{"formula": "PtTe2", "sg": "Pnnm", "xc": "r²SCAN", "net magnetic moment [μB/atom]": 0.00}
{"formula": "Ba4N2I", "sg": "#166", "xc": "r2SCAN+rVV10", "shear modulus [GPa]": 6, "Young's modulus [GPa]": 17}
{"formula": "ScHf8N11", "sg": "Cm", "xc": "r²SCAN", "volume [Å³/atom]": 11.9}
{"formula": "Zr3C2O2", "sg": "#166", "xc": "r²SCAN", "shear modulus [GPa]": 127, "Young's modulus [GPa]": 320}
{"formula": "ScCuS2", "sg": "#164", "case": "neutral S vacancy defect (VS), sulfur-rich environment", "xc": "r2SCAN+rVV10", "formation energy [eV]": 2.54}
{"formula": "Al3Ir4Li (112)", "sg": "#139", "xc": "r2SCAN+rVV10", "surface energy [J/m2]": 2.95}
{"formula": "Lu2TiO5", "sg": "Cmcm", "xc": "HSE06", "theoretical band gap [eV]": 4.80}
{"formula": "ZnCuAgSiTe4", "sg": "#82", "xc": "HSE06+D3", "theoretical least direct gap [eV]": 1.13, "theoretical band gap with spin-orbit coupling [eV]": 0.91, "density [g/cm³]": 5.97, "energy above competing phases [meV/atom]": 23}
{"formula": "Ba2PI", "sg": "#166", "xc": "HSE06", "volume [Å³/atom]": 40.7}
{"formula": "Be15In2Ge15N32", "sg": "P1", "xc": "r2SCANh", "volume [Å³/atom]": 9.5}
{"formula": "In3Cd3As2PSe3", "sg": "#8", "xc": "r²SCAN", "theoretical band gap [eV]": 0.60}
{"formula": "chalcopyrite MgSiN2", "sg": "#122", "case": "H interstitial (H_i)", "xc": "r²SCAN", "remark": "in a cell of 24 atoms", "binding energy of one added H atom [eV]": -2.88, "volume that one added H atom takes up [Å³]": 2.9}
{"formula": "AgGaGe2O6", "sg": "C2/c", "case": "(110) surface", "xc": "r²SCAN", "ionization energy [eV]": 6.90}
{"formula": "Pd2Sc23Ga7O48", "sg": "P1", "xc": "HSE06", "theoretical band gap with spin-orbit coupling [eV]": 2.24, "energy above competing phases [meV/atom]": 35}
{"formula": "ZnMgF4", "sg": "#65", "xc": "r²SCAN", "volume [Å³/atom]": 11.2}
{"formula": "SnGeAs2", "sg": "#12", "xc": "r2SCAN+rVV10", "volume [Å³/atom]": 25.6}